Bi₂GaSbTe₆ in No. 8 was studied in MACE-MPA-0 (machine-learned potential) (remark: doubtful: the cell and its end members may not have kept one structure), where its energy of mixing from BiSbTe3 and BiGaTe3 in the C2/m structure equals 13.16 meV/atom.